{"formula": "Mn at the fcc Ir Σ5 (210)[001] symmetric tilt GB", "case": "substituting on the most compressed Ir site, one solute atom per 0.83 nm²", "xc": "r2SCAN", "remark": "this method missed its lab check", "energy of the segregated solute minus that of the solute on a substitutional site in bulk Ir [eV]": -0.04}
{"formula": "aqueous reaction Si(NH₂)F₂-N(SiH₃)₂ + OH⁻ (Si–N scission, SiN_x cluster model)", "case": "3 further explicit waters, etchant at 1 mol/L, associative path", "xc": "ωB97M-V/C-PCM//B3LYP-D4", "remark": "this method missed its lab check; ωB97M-V's Si-N barriers are far below those from measured etch rates", "effective activation Gibbs energy at 25 °C (maximum rise above the lowest preceding minimum, reactants included) [kJ/mol]": 67.4, "log10 of the per-bond transition state theory rate in s⁻¹ at 25 °C in 1 M etchant": 1.0}
{"formula": "Si substituting for Ta in amorphous Ta₃₆Si₁₄N₅₀", "case": "mean over sites", "xc": "RPBE on r2SCAN geometries", "remark": "not checked against measurements; a learned potential made the glass; only 1 site gave a value", "substitution energy relative to bulk Si and bulk Ta [eV]": 1.02}
{"formula": "amorphous oxide of Ga and Zn in the atomic ratio 5:1", "case": "Zn atom (bonded to 3 O and 2 H; to 4 O without the defect; 1.79 Å from the defect) at an O vacancy holding two H (charge 0; as two H on metals; the missing O was bonded to 2 Ga and 2 Zn; nearest metals Zn at 1.8 Å, Ga at 2.0 Å, Ga at 2.1 Å, Zn at 2.3 Å and Ga at 3.3 Å)", "xc": "LAK on r2SCAN geometries", "remark": "such values missed their lab check; a learned potential made the glass", "C_Q (e²qQ/h) of ⁶⁷Zn [MHz]": 31.1}
{"formula": "amorphous indium gallium zinc oxide with an atomic ratio of In:Ga:Zn = 3:2:1", "case": "In atom (neighbours O at 2.06, 2.08, 2.12, 2.54 and 2.54 Å; H at 1.74 Å; nearest metal Zn at 3.03 Å; 1.74 Å from the defect) at interstitial H (charge -1; as H on metal; nearest metals In at 1.7 Å, In at 2.0 Å, Ga at 2.6 Å, Ga at 2.7 Å and Ga at 3.5 Å)", "xc": "LAK ΔSCF on r2SCAN geometries", "remark": "not checked against measurements; a learned potential made the glass; usually not the lowest form at this charge; without the cell's charged background, about 0.2 eV higher per unit of positive charge", "ΔBE(In 3d) relative to the In mean in the defect-free film [eV]": -0.47}
{"formula": "reaction Al(CH3)(Cp)* → Al(Cp)* + CH3* on Al-terminated θ-CuAl2(001)", "xc": "harmonic transition-state theory on r2SCAN+rVV10//rev-vdW-DF2", "remark": "the same calculation in rev-vdW-DF2 missed its lab check on barriers; the barrier may be far too high, as the path may not begin at the reactant's lowest pose; the path may not begin at the reactant's pose", "log10 of the reverse rate constant in s⁻¹ at 300 °C, per site at unit coverages": 8.3}
{"formula": "4H-silicon carbide", "case": "substitutional Ag on the Si site, on the hexagonal site of Si, net spin 2 μB at charge -1 and 1 μB at charge -2", "xc": "HISS", "remark": "the spin is unsure", "ΔQ (-1/-2) [amu^½ Å]": 0.81, "ΔR_max between charge states -1 and -2 [Å]": 0.05}
{"formula": "halite-type AlN with scandium replacing 25% of the host cations", "case": "stress-free, one quasi-random Al36Sc12N48 cell", "xc": "r2SCAN+rVV10", "remark": "this method missed its lab check", "energy above the wurtzite phase [meV per formula unit]": 122.8}
{"formula": "pair of neutral Nb and Hg atoms in vacuum", "case": "lowest electronic state found, head-on collision, by centre-of-mass energy", "xc": "scalar-relativistic Hartree-Fock", "remark": "not checked against measurements", "distance of closest approach r0 at E = 1 eV [Å]": 2.517, "distance of closest approach r0 at E = 3 eV [Å]": 2.218, "distance of closest approach r0 at E = 10 eV [Å]": 1.874, "distance of closest approach r0 at E = 30 eV [Å]": 1.556, "distance of closest approach r0 at E = 100 eV [Å]": 1.234, "distance of closest approach r0 at E = 300 eV [Å]": 0.980}
{"formula": "HfZrO4", "sg": "Cmmm", "case": "interstitial Ti", "xc": "G₀W₀@r2SCAN + r2SCAN relaxation energies", "remark": "a lower state may be missing; less sure for a partly filled d or f shell; the carriers may be the host's own; a charge may not be stable; the host's gap may be too narrow; a doubtful quasiparticle; not converged with the cell's size; not checked against measurements", "(-1/-2) level relative to the valence band maximum [eV]": 5.26}
{"formula": "gas-phase dissociative electron attachment e⁻ + GeH2(PMe3) → GeH(PMe3)⁻ + H", "xc": "PBE0-D3(BJ)//ωB97X-D3(BJ)", "remark": "not checked against measurements", "thermochemical threshold Eth(0 K) [eV]": 2.52}
{"formula": "the gas-phase dissociative ionization e⁻ + ReBr2 → ReBr⁺ + Br + 2 e⁻", "xc": "ωB97M-V//ωB97X-D3(BJ)", "remark": "not checked against measurements", "thermochemical threshold Eth(0 K) [eV]": 11.65}
{"formula": "copper (Cu)", "sg": "Fm3̄m, #225", "case": "cleavage along a (111) plane doped with Cr at Cu sites, 4.52 Cr per nm² or 1 per 4 primitive cells of the plane, neutral cell, cut between atomic planes 2.06 Å apart", "xc": "r2SCAN", "maximum local magnetic moment at a rigid opening of 2.2 Å [Bohr magnetons]": 3.40, "maximum local magnetic moment at large rigid separation [Bohr magnetons]": 3.40}
{"formula": "a Ga dangling bond (backed by two Sb and one O) near the interface of Al2O3 on Ga-terminated GaSb(001)", "case": "0.2 Å into the GaSb from interface 1, the upper cation-terminated (001) face of GaSb against Al2O3, total charge 0, reaction: Ga• + H2 → Ga-H + H", "xc": "r2SCAN + transition-state theory with a kT/h prefactor", "remark": "one path at one site in one model; the released atom ends up bonded, not free; not checked against measurements", "base-10 logarithm of the zero-point-corrected forward rate in s⁻¹ at 125 °C": -1.7, "base-10 logarithm of the zero-point-corrected forward rate in s⁻¹ at 400 °C": 4.5}
{"formula": "a-SiO₂ surface, OH coverage 4.1 nm⁻²", "case": "etch step (*O)3SiF + HF(g) → (*O)2SiF2 + *OH (HF breaking the Si-O back bond, with a neighbouring group of the surface as the proton's relay), at a site where one Si atom starts bonded to F at 1.58, O at 1.60, O at 1.61, O at 1.63 Å, 1.45 nm² cell", "xc": "transition-state theory on RPBE//r2SCAN+rVV10", "remark": "r2SCAN+rVV10 missed its lab check on barriers; one patch of a glass that a learned potential made; one site of one small amorphous model; the reference surface relaxed to a lower form; the surface is metastable, as it has a lower form", "log10(rate/s⁻¹) per free site, from the gas at 1 Torr and 25 °C": -11.0, "log10(rate/s⁻¹) per free site, from the gas at 1 Torr and 250 °C": -5.5, "log10(rate/s⁻¹) per free site, from the gas at 1 Torr and 600 °C": -2.5, "log10 of the rate coefficient in s⁻¹ for crossing the activation barrier from the adsorbed state, 25 °C": -2.9}
{"formula": "amorphous indium gallium zinc oxide with an atomic ratio of In:Ga:Zn = 1:1:2", "case": "O atom (bonded to 2 In and 1 Ga; 3.72 Å from the defect) at interstitial H (charge +1; as a hydroxyl; nearest metals Ga at 2.4 Å, Zn at 2.5 Å, Zn at 2.6 Å, Zn at 2.8 Å and Ga at 2.9 Å)", "xc": "LAK on r2SCAN geometries", "remark": "such values missed their lab check; a learned potential made the glass; the sign means little, as η is near 1", "oxygen-17 quadrupolar coupling C_Q [MHz]": -3.82}
{"formula": "gas-phase dissociation Mo(OEt)⁺ → Mo⁺ + OEt", "xc": "ωB97M-V//ωB97X-D3(BJ)", "remark": "not checked against measurements; a structure keeps a stray imaginary mode", "reaction energy for dissociation at 0 K [eV]": 2.89}
{"formula": "glassy InGaZnO₄", "case": "In atom (neighbours O at 2.11, 2.12, 2.16, 2.18, 2.30 and 2.41 Å; nearest metal Ga at 3.00 Å; 2.46 Å from the defect) at interstitial H (charge +1; as a hydroxyl; nearest metals Zn at 2.3 Å, Zn at 2.5 Å, In at 2.5 Å, In at 2.6 Å and In at 2.8 Å)", "xc": "HSE06 on r2SCAN geometries", "remark": "such values missed their lab check, which had only other elements; a learned potential made the glass", "indium-115 quadrupolar coupling C_Q [MHz]": -221, "quadrupolar asymmetry parameter ηQ": 0.33}
{"formula": "gaseous Rh(iPr-amd)(CO)2", "case": "name: dicarbonyl(N,N'-diisopropylacetamidinato)rhodium", "xc": "r2SCAN-D4//ωB97X-D3(BJ)", "remark": "not checked against measurements", "first vertical ionization energy [eV]": 7.24, "adiabatic ionization potential [eV]": 6.95, "adiabatic electron affinity Eea [eV]": 0.58, "vertical detachment energy of the anion [eV]": 1.49}
{"formula": "gaseous W(O)Me2⁺", "case": "doublet, cation of: dimethyloxotungsten", "xc": "ωB97X-D3(BJ)", "W–O distance [Å]": 1.649, "distance between the central W atom and a coordinating C atom [Å]": 2.044, "C–W–C valence angle [deg]": 114, "C–W–O angle [deg]": 106}
{"formula": "gaseous Mo(OMe)3", "case": "name: trimethoxomolybdenum", "xc": "B2GP-PLYP-D3(BJ)//ωB97X-D3(BJ)", "remark": "not checked against measurements", "first vertical ionization energy [eV]": 7.49, "adiabatic electron affinity Eea [eV]": 0.39, "vertical detachment energy of the anion [eV]": 0.47}
{"formula": "pair of neutral O and Fe atoms in vacuum", "case": "lowest electronic state found, relative to the separate atoms", "xc": "scalar-relativistic CCSD(T)", "remark": "not checked against measurements", "interaction energy at a separation of 0.9 Å [eV]": 35.18, "interaction energy at a separation of 1 Å [eV]": 19.17, "interaction energy at a separation of 1.1 Å [eV]": 9.410, "interaction energy at a separation of 1.2 Å [eV]": 3.385, "interaction energy at a separation of 1.3 Å [eV]": -0.498, "interaction energy at a separation of 1.4 Å [eV]": -2.543}
{"formula": "Mg-doped wurtzite ZnO with Mg on 50% of cation sites", "case": "(0001) film at +2% biaxial strain, one quasi-random Zn24Mg24O48 cell", "xc": "r2SCAN", "remark": "the same calculation in r2SCAN+rVV10 missed its lab check", "high-frequency dielectric constant perpendicular to the c axis": 3.40, "high-frequency relative permittivity ε∞ along c": 3.46}
{"formula": "beta-Si3N4", "sg": "P63/m", "case": "Bi on Si's site, net spin 0 μB at charge -1 and 1 μB at charge -2", "xc": "HISS", "remark": "it has rearranged away from the named sites; such values missed their lab check", "structural relaxation energy of the q = -1 state from the atomic positions of the q = -2 state [eV]": 1.12, "Huang–Rhys factor S for relaxation in charge state -1 from the geometry of charge state -2": 31, "ħω_eff, charge state q = -1, along the -1/-2 configuration coordinate [meV]": 31, "structural relaxation energy of the q = -2 state from the atomic positions of the q = -1 state [eV]": 1.08, "Huang–Rhys factor S for relaxation in charge state -2 from the geometry of charge state -1": 35, "ħω_eff, charge state q = -2, along the -1/-2 configuration coordinate [meV]": 26}
{"formula": "interstitially N-doped (111) twin boundary in MnP-type NiSi", "case": "0.88 solute atoms per nm²", "xc": "r2SCAN", "shortest nitrogen-silicon distance [Å]": 1.82, "shortest nitrogen-nickel distance [Å]": 2.01, "dilation normal to the GB plane relative to the clean GB [Å]": 0.02}
{"formula": "surface reaction CNHC_ads → CNC_ads + H_ads on single-crystal Ni(111)", "xc": "rev-vdW-DF2", "remark": "this method missed its lab check", "activation barrier relative to the adsorbed reactant [eV]": 1.25}
{"formula": "clean Ru(0001) surface", "case": "reaction HfCp(OMe)3 → Hf(C5H5)(OMe)2* + OMe* (HfCp(OMe)3 = (cyclopentadienyl)trimethoxohafnium) at a full inhibitor layer of bis(dimethylamino)dimethylsilane (bound by SiMe2(NMe2)2 → SiC6H17N2* + ½ H2; 1.9 per nm²), 1.57 nm² cell, gas at 10 Pa", "xc": "transition-state theory on r2SCAN+rVV10", "remark": "not checked against measurements; the inhibitors move aside, over an unknown barrier; with estimated vibrations", "log10 of the prefactor of the reaction from the adsorbed state in s⁻¹ at 250 °C": 9.1, "log10[k(250 °C)/s⁻¹] for the adsorbed precursor state reacting": -14.1}
{"formula": "monoclinic hafnium oxide", "case": "substitutional Li on the Hf site, net spin 0 μB at charge -1 and 1 μB at charge -2, in a metastable form at charge -2", "xc": "DD-r2SCAN", "remark": "one charge is never the lowest (negative U)", "(-1/-2) level relative to the valence band maximum [eV]": 2.26, "(-1/-2) level's depth below the conduction band minimum [eV]": 4.32}
{"formula": "CH₃C(CH₃)O adsorbed on Al-terminated γ-TiAl(110)", "xc": "optB88-vdW//rev-vdW-DF2", "remark": "the same calculation in rev-vdW-DF2 missed its lab check", "E_ads (negative if bound) [eV]": -1.70, "formation energy referenced to gas-phase CH₄, H₂O and H₂ [eV]": 1.11}
{"formula": "rutile TiO₂ supercell (8 formula units) containing 2 interstitial H plus 2 La substituting for Ti", "case": "lowest arrangement found, stress-free, space group P-1, the ideal rutile cell's axes a ≤ b, single domain at 0 K and fixed strain", "xc": "LDA", "remark": "the same calculation in r2SCAN+rVV10 missed its lab check; the rutile cell is probably only metastable; the rutile cell is partly reconstructed; functionals disagree on whether it's polar; undoped rutile TiO2 comes out much too soft", "effective dielectric constant along the c axis over a ±1 MV/cm field range": 69.2, "induced polarization along c at 1 MV/cm [μC/cm²]": 6.04, "ESD at 1 MV/cm along c [J/cm³]": 2.96}
{"formula": "the gas-phase dissociation In(OMe)2 → In(OMe) + OCH3", "xc": "ωB97M-V//ωB97X-D3(BJ)", "remark": "not checked against measurements", "bond dissociation energy at 0 K [eV]": 1.06}
{"formula": "iridium monosilicide (IrSi)", "sg": "Pnma, #62", "case": "vacancy-mediated Si self-diffusion jump, 3.62 Å jump with fractional vector -0.5, 0, 0.37", "xc": "RPBE", "remark": "not checked against measurements; the crystal distorts easily, so it may depend on the cell; may depend on the cell's size", "saddle-point energy relative to the initial state [eV]": 2.17}